First-principles data

Compound	Space group	Method	Volume-normalized absorption cross section of a small nanosphere in water (400–700 nm) [μm²/μm³]	Volume-normalized absorption cross section of a small nanosphere in water (700–1350 nm) [μm²/μm³]
B2InZr2	Cmmm	r2SCAN	12	4.9